According to DFT-r2SCAN, Ba6Mg21Al2 in I4/mmm, #139 (remark: the magnetic order is undecided) has a maximum local magnetic moment of 0.03 μB, a spontaneous magnetization of 0.01 T and a magnitude of the spin polarization at the Fermi level of 1 %. At the DFT-r2SCAN level, Ge3Nb3O14 in P-1 shows a maximum local magnetic moment of 0.71 μB, a spontaneous magnetization of 0.00 T and an energetic preference for ferromagnetism over the lowest-lying alternative ordering of -2 meV per magnetic atom. According to r2SCAN+U, GeW9O30 in P-1, #2 (remark: the magnetic order is undecided) has a maximum local magnetic moment of 0.71 μB, a spontaneous magnetization of 0.04 T and an energetic preference for ferromagnetism over the lowest-lying alternative ordering of 0.0 meV per magnetic atom. At the r2SCAN+rVV10 level, Cu16Cd8Sn7TcTe24Se8 in Cm, #8 (remark: the magnetic order is undecided) shows a maximum local magnetic moment of 0.65 μB, a spontaneous magnetization of 0.01 T and an energetic preference for ferromagnetism over the lowest-lying alternative ordering of -1 meV per magnetic atom. At the r2SCAN+U level, tetragonal Ba2YCu3O6 in P4/mmm, #123 shows a maximum local magnetic moment of 0.59 μB, a spontaneous magnetization of 0.00 T and an energetic preference for ferromagnetism over the lowest-lying alternative ordering of -173 meV per magnetic atom. Experimentally, it has an ordered moment of 0.64 μB (tetragonal, for Cu, Cu(2) plane site, neutron diffraction). At the DFT-r2SCAN level, NaSr4GdYAl(BO3)6 in P1 (remark: the magnetic order is undecided) shows a maximum local magnetic moment of 6.88 μB. At the DFT-HSE06 level, Li11RhMo6O24 in P1 (remark: the magnetic order is undecided) shows a maximum local magnetic moment of 1.32 μB and a spontaneous magnetization of 0.04 T. According to r2SCAN+U, AcRuO3 in Pnma, #62 has a maximum local magnetic moment of 0.65 μB, a spontaneous magnetization of 0.00 T and an energetic preference for ferromagnetism over the lowest-lying alternative ordering of -19 meV per magnetic atom.